DFT results

* AgAuCuSn, (010)-oriented film, thickness: approx. 9 Å, indexing: ordered cell, substitution: Ni for outermost Ag: HSE06 density of states within about 0.2 eV of the Fermi level 0.291 states/eV per atom
* TlHF2, (100) film, about 9 Å thick (on the ordered crystal's own axes): r2SCAN electron affinity 2.93 eV
* Ga5AlNP5 in Pm, neutral P-on-Ga antisite (site 1 of 5), 24-atom cell, from the pure elements: HSE06 (remark: doubtful: it includes the strain energy of another functional's geometry) formation energy 2.91 eV
* cubic TaSi3Ge4 in P-43m: PET-OMat-S (machine-learned potential) formation energy 0.40 eV per atom
* monoclinic SrB2S4 in P2/m, As on the S site (As_S) (site 1 of 2), 1 out of 16: LDA net spin moment of the cell 1 μB, largest spin moment on one atom 0.556 μB
* tetragonal SrCa2Au in P4/mmm, Ni on the Au site (Ni_Au), 1 out of 8: PBEsol density of states within about 0.4 eV of the Fermi level 0.878 states/eV per atom
* tetragonal Ag3GeS4 in I-42m: PBEsol density of states within about 0.4 eV of the Fermi level 0.509 states/eV per atom
* RhTeBr in C2/m, sheet, 1 layer: TASK ionization energy 5.43 eV